* beta-WP2 (021) surface, terminated by a half-occupied layer of P, with P and P beneath: r2SCAN work function 5.54 eV